Computed values

formula  space group  theory  result  expt.
HgBrF  Pmmn  r2SCAN+D4  volumetric mass density 6.94 g/cm^3; energy above the lowest-energy combination of other phases 18 meV/atom  -
Nb3PTe3  P6_3/m  r2SCAN  volumetric mass density 6.92 g/cm^3; energy above the lowest-energy combination of other phases 43 meV/atom; E_coh 4.92 eV/atom; density of states at the Fermi level 0.37 per eV per atom  -
NaPbLaF6  P3  r2SCAN+rVV10  volumetric mass density 6.28 g/cm^3; energy above the lowest-energy combination of other phases -4 meV/atom  -
NiMn4S5  I4/m  r2SCAN+rVV10  volumetric mass density 4.46 g/cm^3; energy above the lowest-energy combination of other phases 28 meV/atom; E_coh 4.37 eV/atom  -
MgBeSi  P6_3/mmc  r2SCAN  volumetric mass density 2.19 g/cm^3; E_coh 3.38 eV/atom; density of states at the Fermi level 0.133 per eV per atom  -
KPdH2  P4/mmm  r2SCAN+rVV10  volumetric mass density 4.42 g/cm^3; energy above the lowest-energy combination of other phases 33 meV/atom; E_coh 2.78 eV/atom; density of states at the Fermi level 0.11 per eV per atom  -
KHgBi  R3m  r2SCAN+rVV10  volumetric mass density 6.60 g/cm^3; energy above the lowest-energy combination of other phases 51 meV/atom; E_coh 1.71 eV/atom; density of states at the Fermi level 0.05 per eV per atom  -
NbBO4  I4_1/amd  r2SCAN+rVV10  volumetric mass density 5.26 g/cm^3; energy above the lowest-energy combination of other phases -73 meV/atom; E_coh 6.94 eV/atom  density 5.27 g/cm³ (zircon type, X-ray density)
GeIBr  F-43m  r2SCAN+rVV10  volumetric mass density 4.68 g/cm^3; energy above the lowest-energy combination of other phases 18 meV/atom; E_coh 2.75 eV/atom  -
Sn2(BO3)Cl  P321  r2SCAN  volumetric mass density 4.32 g/cm^3; energy above the lowest-energy combination of other phases 14 meV/atom; E_coh 4.97 eV/atom  -
lutetium oxysulfide  P-3m1  rev-vdW-DF2  volumetric mass density 8.92 g/cm^3; energy above the lowest-energy combination of other phases -92 meV/atom  density 8.9 g/cm³
K5AuAs2  P63/mmc  r2SCAN+rVV10  volumetric mass density 3.36 g/cm^3; energy above the lowest-energy combination of other phases -15 meV/atom; E_coh 2.37 eV/atom  -
YMg2Ni  Cmcm  r2SCAN  volumetric mass density 3.94 g/cm^3; energy above the lowest-energy combination of other phases 8 meV/atom; E_coh 3.26 eV/atom; density of states at the Fermi level 0.58 per eV per atom  -
magnesium iodate  P2_1  r2SCAN  volumetric mass density 4.62 g/cm^3; energy above the lowest-energy combination of other phases -116 meV/atom; E_coh 3.34 eV/atom  -
Ca3GaN  Pm-3m  r2SCAN  volumetric mass density 2.96 g/cm^3; energy above the lowest-energy combination of other phases 49 meV/atom; E_coh 3.48 eV/atom; density of states at the Fermi level 0.61 per eV per atom  -
Nb3Co2Rh4B6  P1  r2SCAN  volumetric mass density 9.05 g/cm^3; E_coh 6.39 eV/atom; density of states at the Fermi level 0.33 per eV per atom  -
Th2PaPt4  P1  r2SCAN  volumetric mass density 15.85 g/cm^3; E_coh 7.06 eV/atom; density of states at the Fermi level 0.734 per eV per atom  -
RbNb3Sn2Bi2  R-3m  r2SCAN  volumetric mass density 7.60 g/cm^3; energy above the lowest-energy combination of other phases 7 meV/atom; E_coh 4.14 eV/atom; density of states at the Fermi level 0.29 per eV per atom  -
K3Al2V3O12  Ia-3d  r2SCAN  volumetric mass density 3.48 g/cm^3; energy above the lowest-energy combination of other phases 79 meV/atom; E_coh 5.54 eV/atom  -
Ag2HF3  P-1  r2SCAN  volumetric mass density 6.02 g/cm^3; energy above the lowest-energy combination of other phases 34 meV/atom; E_coh 3.10 eV/atom  -
KLiHgS2  P3m1  r2SCAN+rVV10  volumetric mass density 4.48 g/cm^3; energy above the lowest-energy combination of other phases 12 meV/atom; E_coh 2.90 eV/atom  -
Cs4TeS5  Pmc2_1  r2SCAN+rVV10  volumetric mass density 3.96 g/cm^3; energy above the lowest-energy combination of other phases 25 meV/atom; E_coh 3.11 eV/atom  -
MgAuAs  P4/nmm  r2SCAN  volumetric mass density 8.55 g/cm^3; energy above the lowest-energy combination of other phases 186 meV/atom; E_coh 2.97 eV/atom; density of states at the Fermi level 0.09 per eV per atom  -
PdZrSe2S2  R-3m  r2SCAN+rVV10  volumetric mass density 5.09 g/cm^3; energy above the lowest-energy combination of other phases 26 meV/atom; E_coh 4.70 eV/atom  -
NaCa2Sn2Bi  P4/mmm  r2SCAN  volumetric mass density 5.36 g/cm^3; E_coh 2.87 eV/atom; density of states at the Fermi level 0.375 per eV per atom  -
BiB3S6  Cc  r2SCAN+rVV10  volumetric mass density 2.61 g/cm^3; E_coh 4.41 eV/atom  -
tantalum dioxide  I4_1/amd  r2SCAN  volumetric mass density 10.04 g/cm^3; E_coh 7.32 eV/atom; density of states at the Fermi level 0.211 per eV per atom  TaO2 (tetragonal, P42/mnm): density 10 g/cm³ (298 K)
MgHfBi  I4/mmm  r2SCAN  volumetric mass density 9.47 g/cm^3; energy above the lowest-energy combination of other phases 14 meV/atom; E_coh 3.75 eV/atom; density of states at the Fermi level 0.32 per eV per atom  -
SrSc2Te4  P2/m  r2SCAN+rVV10  volumetric mass density 4.91 g/cm^3; energy above the lowest-energy combination of other phases 35 meV/atom; E_coh 4.50 eV/atom  -
AuICl2  R3m  r2SCAN+D4  volumetric mass density 5.20 g/cm^3  -
CaCo2O4  P2/m  r2SCAN  volumetric mass density 4.98 g/cm^3; energy above the lowest-energy combination of other phases 74 meV/atom; E_coh 5.14 eV/atom  -
Ca3Mg2Au2P4  P-3m1  r2SCAN+rVV10  volumetric mass density 4.95 g/cm^3; energy above the lowest-energy combination of other phases 3 meV/atom; E_coh 3.98 eV/atom; density of states at the Fermi level 0.01 per eV per atom  -